Simulation summary

formula; symmetry; theory; result
CrSnSe₃; No. 11; r2SCAN+rVV10; "average phonon wavenumber 149 cm⁻¹; equivalent Debye temperature for the first phonon frequency moment 285 K; widest phononic band gap 0 cm⁻¹; phonon zero-point energy EZP 27.6 meV per atom; isochoric specific heat capacity (298 K) 0.291 kJ/(kg K)"
lithium calcium orthosilicate; No. 121; r²SCAN; "average frequency weighted by the Li partial VDOS 449 cm⁻¹; average frequency weighted by the Ca partial VDOS 209 cm⁻¹; average frequency weighted by the Si partial VDOS 587 cm⁻¹; average frequency weighted by the O partial VDOS 471 cm⁻¹"
Ca₂LuRuO₆; No. 14; r²SCAN; "average frequency weighted by the Ca partial VDOS 204 cm⁻¹; average frequency weighted by the Lu partial VDOS 140 cm⁻¹; average frequency weighted by the Ru partial VDOS 270 cm⁻¹; average frequency weighted by the O partial VDOS 409 cm⁻¹"
Sr₅Cr₂N₆; No. 15; r²SCAN; "average frequency weighted by the Sr partial VDOS 130 cm⁻¹; average frequency weighted by the Cr partial VDOS 338 cm⁻¹; average frequency weighted by the N partial VDOS 418 cm⁻¹"
Ba2CeSbO6; C2/m; r2SCAN+U; "average frequency weighted by the Ba partial VDOS 91 cm⁻¹; average frequency weighted by the Ce partial VDOS 155 cm⁻¹; average frequency weighted by the Sb partial VDOS 244 cm⁻¹; average frequency weighted by the O partial VDOS 366 cm⁻¹"
Sr₂ZrVO₆; No. 2; r2SCAN+U; "average frequency weighted by the Sr partial VDOS 124 cm⁻¹; average frequency weighted by the Zr partial VDOS 237 cm⁻¹; average frequency weighted by the V partial VDOS 313 cm⁻¹; average frequency weighted by the O partial VDOS 387 cm⁻¹"
SrZrSi2O7; C2; r²SCAN; "average frequency weighted by the Sr partial VDOS 144 cm⁻¹; average frequency weighted by the Zr partial VDOS 232 cm⁻¹; average frequency weighted by the Si partial VDOS 586 cm⁻¹; average frequency weighted by the O partial VDOS 488 cm⁻¹"
Cu3AsSe3S; Cm; r²SCAN; "average phonon wavenumber 155 cm⁻¹; equivalent Debye temperature for the first phonon frequency moment 297 K; widest phononic band gap 33 cm⁻¹; phonon zero-point energy EZP 28.8 meV per atom; isochoric specific heat capacity (298 K) 0.353 kJ/(kg K)"